Calculated properties

Hf0.5Zr0.5O2 in the tetragonal P42/nmc structure with La replacing 12.5% of the cations, charge-balanced by vacancies on 3.12% of the O sites, in-plane lattice fixed to the polar phase's (111) plane at 0% biaxial strain, most stable orientation of this phase, one Hf14Zr14La4O62 special quasirandom structure by r2SCAN meta-GGA (remark: not checked against measurements; the tetragonal cell is distorted, and is tetragonal only on average) -> pseudocubic short-axis length 5.181 Å, intermediate pseudocubic lattice constant 5.186 Å, largest of the three pseudocubic cell lengths 5.197 Å
vacancy-compensated Er-doped Hf0.5Zr0.5O2 (monoclinic, P21/c) with 12.5% Er on cation sites and 3.12% vacancies on O sites, stress-free, Hf14Zr14Er4O62 SQS supercell, one configuration by r²SCAN+rVV10 (remark: not checked against measurements) -> pseudocubic short-axis length 5.155 Å, intermediate pseudocubic lattice constant 5.216 Å, largest of the three pseudocubic cell lengths 5.308 Å